Computed values

intermetallic Tb2PtCu in Pmc21, orthorhombic / DFT-r2SCAN / G: 30 GPa / elastic modulus: 81 GPa